Calculations on B1 Fe1 Y1 (space group P4/nmm) (biaxial ε∥ = +1%, (001) plane) with MACE-MPA-0 (machine-learned potential) yield an E_strained − E_unstrained of 1.331 meV per atom and an average of the two in-plane principal stresses (tension taken as positive) of 1.342 GPa.
Calculations on a sheet of ScGeBiTe4 (+1.5% biaxial strain in its plane) with DFT-PBEsol (remark: doubtful) yield an EA of 4.93 eV.